DFT results

HfO2 (Pca21), F on O's site next to Mg on Hf's site, charge 0, spin 1/2, on the O site with 3 Hf at a mean 2.10 Å, about C1 symmetry, nucleus: O with 2 Hf at 2.00 to 2.09 Å and 1 Mg at 2.16 Å, 2.62 Å from the atom with the most spin by hybrid DFT (HSE06) (remark: this charge is never the stable one; the electron may be partly the host's own) -> l = 1 component of the spin population in the atom's PAW sphere 0.042 electrons